rev-vdW-DF2 gives hexagonal WAl5 [No. 182] an average DOS within approximately ±0.4 eV of the Fermi level of 0.185 states/eV per atom.
EAM (force field) predicts that tetragonal TaCu5 [No. 123] has a min. optical phonon freq. at Γ (imag. as negative) of 75.62 cm⁻¹.
DFT (PBEsol) predicts that a (11-20)-oriented surface of hexagonal Mg6Y2Zr [No. 191] (8.9 Å thick layer) has an average DOS within approximately ±0.2 eV of the Fermi level of 1.197 states/eV per atom.
LDA+U gives BaSrLa2CoTe2O12 [R3] a hole effective mass (harmonic mean over directions) of 4.850 m₀ and a maximum local spin moment of 2.747 μ_B.
r²SCAN+rVV10 predicts that a two-dimensional structure of monoclinic ZrSeTe [No. 8] (1L) (remark: doubtful: the gap is so narrow that the bands may be crossed or inverted) has a theoretical band gap of 0.05 eV.
DFT (r2SCAN) gives a (11-20)-oriented surface of rhombohedral AgInSn [No. 160] (8.4 Å thick layer) a surface formation energy of 0.28 J/m^2.
hybrid DFT (HSE06) predicts that a (10-10)-oriented surface of trigonal Cs2SrMnBr6 [No. 164] (13.3 Å thick layer) has a nearest-neighbor distance averaged over all atoms of 2.947 Å, a distance between the top and bottom atomic planes of the slab of 11.32 Å and a closest atom–atom distance of 2.699 Å.
hybrid DFT (HSE06) gives orthorhombic MoIr5RhGa [No. 47] an average DOS within approximately ±0.4 eV of the Fermi level of 0.411 states/eV per atom, a GH of 191.3 GPa, a Hill-averaged Young's modulus of 481.5 GPa, a highest phonon frequency at q = 0 for the cell used in the calculation of 223.1 cm⁻¹, a ΔE_mix vs. P4/mmm MoRh6Ga and P4/mmm MoIr6Ga of -6.819 meV per atom and a Poisson's ratio νH in the Hill approximation of 0.259.
hybrid DFT (HSE06) predicts that a neutral Mg vacancy in MgRh2Si [P4/mmm] (32-atom cell) has an average DOS within approximately ±0.4 eV of the Fermi level of 0.215 states/eV per atom.
r²SCAN+D3(BJ)-ATM gives Ta substituting for Os in Rb2OsF2Br4 [C2/m] (1 in 4) a total spin moment per cell of 6.991 μ_B and a maximum local spin moment of 1.146 μ_B.
HSE03 predicts that a (10-10)-oriented surface of hexagonal GdCuCd [No. 189] (19.2 Å thick layer) has a theoretical band gap of 0.00 eV.
HSE06+D3(BJ) gives a two-dimensional structure of monoclinic vanadium ditelluride [No. 12] (2 layers thick) a theoretical band gap of 0.00 eV.